Computed values

Q: What does GGA-PBEsol give for ordered Zr0.5Ti0.5SnSe [No. 99]?
A: The V/N is 20.6 Å^3/atom.

Q: What does HSE give for ordered Mg0.5Zn1.5PbTe3 [No. 156]?
A: The average electron effective mass is 0.48 mₑ.

Q: What does r2SCAN+D3(BJ)-ATM give for ordered In0.5Ga0.5As0.25Sb0.75 [No. 166]?
A: The ΔE_f is -0.03 eV/atom.

Q: What does GGA-PBEsol give for Fe5Cu3 [No. 166] (remark: doubtful)?
A: The degree of spin polarisation around E_F is -35.81 %.

Task: estimate the MS1 result for C5H4F2OS2 [No. 15].
Answer: calculated band-gap energy 3.83 eV

Q: What does GGA-PBEsol give for W2CoNi4Cu [P4/mmm]?
A: The ΔE_f is 0.18 eV/atom.

Q: What does r²SCAN give for delafossite LaCuO2?
A: The average electron effective mass is 0.74 mₑ.

Q: What does PET-OMAD-S (machine-learned potential) give for MgC2 [No. 139]?
A: The V/N is 12.0 Å^3/atom.

Task: estimate the r²SCAN result for Ca2PtO4 [No. 65] (pressure: 12 GPa).
Answer: average electron effective mass 1.08 mₑ

Task: estimate the r²SCAN result for CoCuNi4Al8 [No. 10].
Answer: V/N 13.0 Å^3/atom

Task: estimate the GGA-PBEsol result for PtRh3Al4 [No. 229].
Answer: frequency of the lowest Γ-point optical mode (negative values denote imaginary frequencies) 104.8 cm^-1

Q: What does r²SCAN give for Hf3Zr2CrN6 [No. 10] (+1% [100] uniaxial strain)?
A: The near-Fermi-level density of states (DOS, window half-width ≈ 0.4 eV) is 0.308 states/eV per atom, the degree of spin polarisation around E_F is -2.11 % and the maximum local spin moment is 2.458 μ_B.

Task: estimate the r²SCAN result for MgZn4Se2Te3 [C2/m] (at 1.5 GPa).
Answer: V/N 21.7 Å^3/atom

Task: estimate the MACE-MPA-0 (machine-learned potential) result for ordered Hf0.25Zr0.5Ti0.25O2 [No. 139].
Answer: ΔE_f -3.35 eV/atom

Task: estimate the GGA-PBEsol result for Ba5Bi2OSe [No. 123].
Answer: K_0 36 GPa

Task: estimate the DD-RSH-CAM result for CaLi4As2 [No. 166].
Answer: calculated band-gap energy 1.63 eV

Task: estimate the r²SCAN result for Sc4ZrNi5 [No. 123] (+3% shear deformation between [001] and [100]).
Answer: average nearest-neighbor distance 2.697 Å, distance from zirconium to the closest atom in its first coordination shell 2.679 Å and longest Zr–X distance (X = first-shell neighbor) 2.729 Å

Q: What does mTASK give for GeMg4O5 [No. 139]?
A: The calculated band-gap energy is 0.00 eV.

Task: estimate the mBEEF result for Cr3Fe5 [No. 65] ((001) in-plane biaxial strain of -2%) (remark: doubtful).
Answer: near-Fermi-level density of states (DOS, window half-width ≈ 0.2 eV) 0.830 states/eV per atom, degree of spin polarisation around E_F -33.24 % and maximum local spin moment 2.209 μ_B

Q: What does MACE-MPA-0 (machine-learned potential) give for PbPd6Bi [No. 38]?
A: The transverse sound velocity v_t of the polycrystalline aggregate is 1.784 km s⁻¹ and the Debye temperature from elastic constants is 229.4 K.

Task: estimate the GGA-PBEsol result for La2NiAgGe4 [No. 38].
Answer: ΔE_f -0.69 eV/atom

Task: estimate the r²SCAN result for Ir4ZnGa3 [No. 123].
Answer: V/N 13.7 Å^3/atom

Q: What does rVV10 give for C15H26O3S [No. 1]?
A: The unit-cell parameter a is 5.122 Å, the lattice parameter b is 6.304 Å, the c-axis lattice parameter is 12.33 Å, the density is 1.308 g cm⁻³, the average nearest-neighbor distance is 1.126 Å and the distance from oxygen to the closest atom in its first coordination shell is 0.987 Å.

Q: What does HSE give for CdHfN2 [No. 156]?
A: The calculated band-gap energy is 2.20 eV.

Task: estimate the r²SCAN result for Pt3Ni5Ge3Si5 [Cm] (at 3 GPa).
Answer: longest Pt–X distance (X = first-shell neighbor) 2.854 Å and volumetric change -1.681 %

Q: What does r²SCAN give for Hf2CoGe [No. 11]?
A: The V/N is 17.2 Å^3/atom.

Task: estimate the GGA-PBEsol result for NaCu2VS4 [No. 111].
Answer: V/N 24.1 Å^3/atom

Q: What does rVV10 give for O1-NiO2 [P-3m1] (+0.8% uniaxial strain along [1-100]) (remark: doubtful: it relaxed to a cell whose proportions differ from the given one's by over 8%)?
A: The average electron effective mass is 0.74 mₑ.

Q: What does SevenNet-l3i5 (machine-learned potential) give for Sr2Ti2Sb2OF2 [I4/mmm]?
A: The V/N is 20.1 Å^3/atom.

Q: What does HSE give for K5CuO2Te [No. 123]?
A: The calculated band-gap energy is 2.57 eV.

Q: What does BEEF-vdW give for Zr3Mo2C2N3 [R3m] (at 5 GPa)?
A: The near-Fermi-level density of states (DOS, window half-width ≈ 0.2 eV) is 0.462 states/eV per atom.

Task: estimate the PET-MAD-S 1.6 (machine-learned potential) result for Cd2MgS2Se [No. 44].
Answer: V/N 25.5 Å^3/atom